PBEsol+DMFT run on trigonal RuIr2Si2 [P-3m1, no. 164], (0001) surface, 10.2 Å slab finished: computed energy gap = 0.00 eV